When Li2SiOS2 (space group Cmc21, no. 36) is calculated with r2SCAN, the ΔE(VB1–VB2) is 0.44 eV.
When KSb(CO3)2 (space group C2/c, no. 15) is calculated with r2SCAN, the ΔE(VB1–VB2) is 0.00 eV.
We ran r2SCAN+rVV10 on C7H9N3S (space group P21/c) and found that its ΔE(VB1–VB2) is 0.00 eV.
We ran r2SCAN+rVV10 on Ba3Sb2 (space group I-42d) and found that its ΔE(VB1–VB2) is 0.00 eV.
We ran r2SCAN+rVV10 on sodium thallium indium bromide (NaTlIn2Br8) (space group R32, no. 155) and found that its ΔE(VB1–VB2) is 0.00 eV.
When strontium indium tantalum oxide (Sr2InTaO6) (space group C2/m, no. 12) is calculated with r2SCAN, the ΔE(VB1–VB2) is 0.00 eV.
When SiICl2 (space group C2/m, no. 12) is calculated with r2SCAN+rVV10, the ΔE(VB1–VB2) is 0.46 eV.
When ordered Sc0.125Ga0.875N (space group Cm, no. 8) is calculated with r2SCAN, the ΔE(VB1–VB2) is 0.00 eV.
When AuSbSe (space group C2/c, no. 15) is calculated with r2SCAN+rVV10, the ΔE(VB1–VB2) is 0.51 eV.
We ran r2SCAN on K2Li14Zr3O14 (space group Immm) and found that its ΔE(VB1–VB2) is 0.00 eV.
When calcium gallium nitride (Ca3GaN3) (space group P21/c, no. 14) is calculated with r2SCAN, the ΔE(VB1–VB2) is 0.00 eV.
We ran r2SCAN+rVV10 on barium cerium bromide (Ba2CeBr8) (space group C2/m, no. 12) and found that its ΔE(VB1–VB2) is 0.04 eV.
We ran r2SCAN+rVV10 on zinc-blende InP (space group F-43m) and found that its ΔE(VB1–VB2) is 0.00 eV.
We ran r2SCAN+rVV10 on rubidium gold iodide (RbAuI2) (space group R-3m, no. 166) and found that its ΔE(VB1–VB2) is 0.00 eV.
When lutetium bismuth tin oxide (Lu3BiSn4O14) (space group R-3m, no. 166) is calculated with r2SCAN, the ΔE(VB1–VB2) is 0.23 eV.
We ran r2SCAN on magnesium gallium fluoride (MgGaF5) (space group C2221, no. 20) and found that its ΔE(VB1–VB2) is 0.00 eV.
When MgSn(BO3)2 (space group R-3, no. 148) is calculated with r2SCAN, the ΔE(VB1–VB2) is 0.00 eV.
When C28H22N4O2 (space group P-1, no. 2) is calculated with r2SCAN+rVV10, the ΔE(VB1–VB2) is 0.52 eV.
When thallium mercury uranium oxide (Tl4HgU3O12) (space group Im-3m, no. 229) is calculated with r2SCAN, the ΔE(VB1–VB2) is 0.00 eV.
When RbKHfS3 (space group C2/c) is calculated with r2SCAN+rVV10, the ΔE(VB1–VB2) is 0.01 eV.
When MgAlBO4 (space group Pnma) is calculated with r2SCAN, the ΔE(VB1–VB2) is 0.00 eV.
When RaAg2SiS4 (space group I222, no. 23) is calculated with r2SCAN, the ΔE(VB1–VB2) is 1.29 eV.
We ran r2SCAN on Ba3Sr5Ti8O24 (space group P4/mmm) and found that its ΔE(VB1–VB2) is 0.00 eV.
When strontium calcium phosphide (Sr2Ca3P4) (space group P21/c, no. 14) is calculated with r2SCAN, the ΔE(VB1–VB2) is 0.00 eV.
When wurtzite CdSe is calculated with r2SCAN+rVV10, the ΔE(VB1–VB2) is 0.00 eV.
We ran r2SCAN+rVV10 on barium magnesium tin telluride (BaMgSnTe3) (space group P21/m, no. 11) and found that its ΔE(VB1–VB2) is 0.22 eV.
We ran r2SCAN on CsAu(IO3)4 (space group C2, no. 5) and found that its ΔE(VB1–VB2) is 0.01 eV.
We ran r2SCAN on sodium magnesium hafnium selenide (Na2MgHfSe4) (space group P2/m, no. 10) and found that its ΔE(VB1–VB2) is 0.02 eV.
When rubidium neodymium dysprosium sulfide (Rb3NdDy2S6) (space group C2/m, no. 12) is calculated with r2SCAN+rVV10, the ΔE(VB1–VB2) is 0.00 eV.
When yttrium nickel bromide (Y6NiBr10) (space group P-1, no. 2) is calculated with r2SCAN+rVV10, the ΔE(VB1–VB2) is 0.11 eV.
We ran r2SCAN on GeO2 (space group Ama2) and found that its ΔE(VB1–VB2) is 0.00 eV.
We ran r2SCAN+rVV10 on C6H8N6 (space group C2/c, no. 15) and found that its ΔE(VB1–VB2) is 0.00 eV.